First-principles data

With LAK, we obtain for Li2PbSi (space group P63/mmc) (remark: doubtful) a near-Fermi-level density of states (DOS, window half-width ≈ 0.2 eV) of 0.358 states/eV per atom.
Calculations on Ge3C (space group P3m1) (-2.4% uniaxial strain along [11-20], other dimensions held) with GFN1-xTB (tight binding) yield a near-Fermi-level density of states (DOS, window half-width ≈ 0.2 eV) of 0.095 states/eV per atom, a ΔE vs. the undeformed cell of 4.901 meV/atom and a longitudinal stress in uniaxial tension (+) or compression (−) of -3.618 GPa.